Q: What does RPBE//rev-vdW-DF2 give for *CH3O → *CH3 + *O on Al3Ti(110) (Al-terminated)?
A: The activation barrier from the adsorbed reactant is 1.10 eV.